Q: What does r²SCAN give for NbNiP [Pnma]?
A: The formation energy is -0.91 eV atom⁻¹.

Q: What does r²SCAN give for LiLa3Ge3 [Cmcm]?
A: The formation energy is -0.81 eV atom⁻¹.

Q: What does r²SCAN+rVV10 give for zinc-blende GaBi [F-43m]?
A: The formation energy is 0.01 eV atom⁻¹.

Q: What does r²SCAN give for Sc₂O [I4₁/amd]?
A: The formation energy is -2.14 eV atom⁻¹.

Task: estimate the r²SCAN result for Y₃Ag [Pnma].
Answer: formation energy -0.13 eV atom⁻¹

Q: What does r²SCAN give for Mg₂SnSiP₄ [I-4]?
A: The formation energy is -0.47 eV atom⁻¹.

Q: What does GGA-PBEsol give for V7Ge [Pm-3]?
A: The formation energy is -0.20 eV atom⁻¹.

Task: estimate the r²SCAN result for fergusonite PrNbO₄.
Answer: formation energy -3.38 eV atom⁻¹

Q: What does r²SCAN give for Zr₄AsTe₅ [C2/m]?
A: The formation energy is -1.07 eV atom⁻¹.

Task: estimate the GGA-PBEsol result for LuAuAl [P-62m].
Answer: formation energy -0.81 eV atom⁻¹

Q: What does r²SCAN give for InGeTe [R-3m]?
A: The formation energy is -0.28 eV atom⁻¹.

Q: What does r²SCAN+rVV10 give for Ca35AuN12Te18 [P1]?
A: The formation energy is -1.52 eV atom⁻¹.

Q: What does r²SCAN give for Sr₄Sn₁₁MoO₁₆ [P1]?
A: The formation energy is -1.76 eV atom⁻¹.

Task: estimate the r²SCAN result for Bi₂NiMnO₆ [P2₁/c].
Answer: formation energy -1.49 eV atom⁻¹

Task: estimate the r²SCAN result for Na₂Cu₄S₃ [C2/m].
Answer: formation energy -0.62 eV atom⁻¹

Q: What does r²SCAN give for La2NiIr [Amm2]?
A: The formation energy is -0.55 eV atom⁻¹.